A gain peak (mostly the umbrella of CH3 bonded to Ge) in the infrared difference spectrum (after less before, reacting groups only, field normal to the surface, 20 cm-1 line width) of the step SiH3CH3(g) → SiH3* + CH3* (at the two atoms of one dimer (bare Ge and bare Ge)) on otherwise H-covered Si(001)-2×1 (2.4 nm² cell) was studied in r²SCAN+rVV10 (remark: not checked against measurements; this method's intensities are noisy on Si and Ge, and weak ones by twofold or more; the product may have lower forms), where its height-matched single-line IR intensity gained per simulation cell equals 1.8 km/mol.